Simulation summary

At the rev-vdW-DF2 level, atomic N adsorbed on Ru(0001) precovered with 2.9 PF3 per nm² (1.02 nm² cell) shows a Bader charge on the adsorbate (net) of -0.84 e, an adsorbate-induced work function change of 0.03 eV and a top harmonic vibrational frequency of the adsorbed species of 545 cm⁻¹.

At the rev-vdW-DF2 level, RuCl4* on Al-terminated RuAl(100) precovered by CH3CH(CH2)CH3* at 2.8 nm⁻² (cell cross-section 1.07 nm^2) (remark: the layer rearranges into a higher form than its reference, and a lower one may exist) shows a Bader charge on the adsorbate (net) of -2.70 e, an adsorbate-induced work function change of 1.08 eV and a top harmonic vibrational frequency of the adsorbed species of 288 cm⁻¹.